DFT results

DFT (r2SCAN) run on MoAlAcO6 [P312] finished: per-atom electron population of the occupied Mo(4d) states = 3.3, occupied Mo 4d band center relative to the valence band maximum = -4.20 eV, per-atom electron population of the occupied O(2p) states = 4.9, occupied O 2p band center relative to the valence band maximum = -2.12 eV
r2SCAN+rVV10 run on PbBa3Br8 [I4/mmm] finished: per-atom electron population of the occupied Ba(5p) states = 6.0, occupied Ba 5p band center relative to the valence band maximum = -11.14 eV, per-atom electron population of the occupied Pb(6s) states = 2.0, occupied Pb 6s band center relative to the valence band maximum = -6.39 eV, per-atom electron population of the occupied Pb(6p) states = 1.3, per-atom electron population of the occupied Br(4p) states = 5.7